Calculations on HgSn₄SeTe₄ (I4mm) with r2SCAN+rVV10 yield a density of states within about 0.2 eV of the Fermi energy of 0.260 states/eV per atom.
Calculations on In₂Ge₂ScGaTe₆ (C2) with PET-MAD-S 1.6 (machine-learned potential) (remark: without LO-TO splitting) yield a highest Γ-point phonon frequency of 192 cm^-1.
Calculations on Ba₂SeTe (R-3m) with r2SCAN yield a V/N of 40.2 Å³ per atom.
With HSE06, we obtain for NbAl (Cmcm) a density of states within about 0.2 eV of the Fermi energy of 0.226 states/eV per atom and a mean Fermi speed of 5.629 10⁵ m/s.
With r2SCAN+rVV10, we obtain for Au5Pd (P4/mmm) a density of states within about 0.2 eV of the Fermi energy of 0.307 states/eV per atom.
With PET-OMat-S (machine-learned potential), we obtain for ReVB2 (Amm2) a softest optical mode frequency at q = 0 (negative if unstable) of 215.2 cm^-1.
Calculations on L10 VPt (+1% uniaxial strain along [001]) with optB88-vdW yield a density of states within about 0.2 eV of the Fermi energy of 0.738 states/eV per atom, a mean Fermi speed of 4.465 10⁵ m/s, a strain energy of 1.456 meV per atom and a uniaxial stress (+ tensile, − compressive) of 3.304 GPa.
Calculations on Hf2TiSi6 (C222) with AM05 yield an E_f of -0.64 eV per atom.
With HSE06, we obtain for TaAsO (P2₁/c) an E_f of -1.31 eV per atom.
Calculations on K₂NaLiTeSe (I2₁2₁2₁) with PBEsol yield a V/N of 29.1 Å³ per atom.
Calculations on ScInS₂ (R-3m) (-1.5% biaxial strain in the (0001) plane, other dimensions held) with SCAN0 yield a calculated direct band gap of 3.179 eV.
With PBEsol, we obtain for Ga₄Se₃S₅ (P1) (+2.4% biaxial strain in the (001) plane, other dimensions held) a softest optical mode frequency at q = 0 (negative if unstable) of 48.28 cm^-1.